First-principles data

Crystal; Space group; Method; Result
SnCaN2; No. 129; HSE; average volume per atom 15.6 Å³/atom
ZrSPo; No. 62; r2SCAN+D3(BJ); bulk elastic modulus 29 GPa